First-principles data

At the HSE06 on r2SCAN+rVV10 geometries level, a (100) superlattice of rutile TiO2 and GeO2 (2 and 2 cation planes in turn, stress-free) (remark: not checked against measurements) shows an energy relative to 0.5 rutile TiO2 + 0.5 rutile GeO2 of 14.0 meV per formula unit.